{"compound": "ordered Al0.5InGa0.5O3", "space_group": "R3", "method": "MS2", "me* [m_0]": 0.22}
{"compound": "Sn2Cu2La", "space_group": "P4/nmm", "system": "(100) surface plane, 4.5 Å thin film", "method": "PBE", "nearest-neighbor distance averaged over all atoms [angstrom]": 2.725, "film thickness measured between the outermost atomic centers [angstrom]": 3.135, "shortest interatomic distance [angstrom]": 2.651}
{"compound": "ordered MoSe1.75Te0.25", "space_group": "P3m1", "system": "neutral Te_Mo center (site 4 of 4), supercell of 48 atoms", "method": "PBEsol", "total spin moment per cell [μ_B]": 0.001, "max. atomic spin moment ms [μ_B]": 0.000}
{"compound": "L10 MnPt", "method": "WC", "net spin moment [μB per atom]": 2.2}